CsLiPr2S4 (space group Cmcm) | HSE06 (remark: 4f levels left out) | calculated direct band gap 2.68 eV
In4SnS8 (space group R3m) | HSE06 | calculated direct band gap 1.29 eV | calculated band-gap energy (incl. SOC) 1.25 eV | calculated SOC-corrected minimum direct gap 1.27 eV; vs lab value: In4SnS8 (Fd-3m): band gap 2.0 eV (approximate); In4SnS8 (cubic, Fd-3m): optical gap 2.08 eV (powder, 298 K, diffuse reflectance Tauc plot)
C6H12Cl6N8O2P6 (space group P-1) | HSE06 | calculated direct band gap 5.56 eV | calculated band-gap energy (incl. SOC) 5.52 eV
Ca3GaP3 (space group Cmce) | HSE06 | calculated direct band gap 1.33 eV | calculated band-gap energy (incl. SOC) 1.32 eV
K2Na2Nd4Nb2O13 (space group C2/c) | HSE06 (remark: 4f levels left out) | calculated direct band gap 5.49 eV
CdZn2F6 (space group C2/m) | HSE06 | calculated direct band gap 6.01 eV | calculated band-gap energy (incl. SOC) 5.51 eV
Ba2Cr2Ti4O13 (space group C2/m) | HSE06 | calculated direct band gap 3.66 eV
Na2Sb2(C2O4)F6 (space group C2/c) | HSE06 | calculated direct band gap 4.73 eV | calculated band-gap energy (incl. SOC) 4.63 eV | calculated SOC-corrected minimum direct gap 4.73 eV
Fr4NpF10 (space group I4/m) | r2SCAN+U | calculated direct band gap 0.55 eV | calculated band-gap energy (incl. SOC) 0.41 eV
Li2Cu5Si4O14 (space group P-1) | HSE06 | calculated direct band gap 4.10 eV
Na2Cr2USe6 (space group C2/m) | HSE06 | calculated direct band gap 1.67 eV
FeGeF6 (space group P-1) | HSE06 | calculated direct band gap 3.56 eV
Ba3CaCo2O8 (space group P-3m1) | HSE06 | calculated direct band gap 3.16 eV
AmS2O9 (space group P-1) | HSE06 | calculated direct band gap 2.77 eV
NaFe2Mo3O12 (space group P-1) | r2SCAN+U | calculated direct band gap 0.54 eV
Rb6CuF12 (space group R-3) | HSE06 | calculated direct band gap 3.26 eV